Simulation summary

r²SCAN+rVV10 gives a shorted capacitor of wurtzite Zn0.67Mg0.33O (0001) between Re(0001) electrodes (8 cation planes thick, ordered alloy with zigzag chains of the rarer cation, hcp Re strained to fit the film, single domain, at the interface that the polarization points away from) (remark: not checked against measurements; an interface reacted) an areal density of contacts from the film's Mg to the electrode's Re of 11.0 per nm², a shortest length of contacts from the film's Mg to the electrode's Re of 3.01 Å and a mean length of contacts from the film's Mg to the electrode's Re of 3.07 Å.